Computed values

We ran r2SCAN+rVV10 on K2MnP2S6(001) [P21/c] (terminated by 2 S over P) and found that its shift of the outer S atoms toward the vacuum, relative to the slab midplane is -0.10 angstrom.

We ran DFT-r2SCAN on Ba7CaSr4(310) [C2/m] (terminated by Ba7CaSr4 over Ba7CaSr4) and found that its direction-averaged surface stress (tensile positive) is 0.0 N/m.

When As2HfO8Sr(11-2) [C2/m] (terminated by O over O and O, from the bulk band edges) is calculated with DFT-HSE06, the ionization potential (IP) is 8.79 eV.

We ran r2SCAN with HSE06 band edges on a silicon-for-gallium substitution (Si_Ga) in ZB gallium monoarsenide (growth conditions giving the lowest defect formation energy) (remark: further charges may be stable) and found that its defect formation energy ΔHD,q (q = +1, EF = EV) is -0.28 eV and its defect formation energy ΔHD,q (q = 0, EF = EV) is 1.07 eV.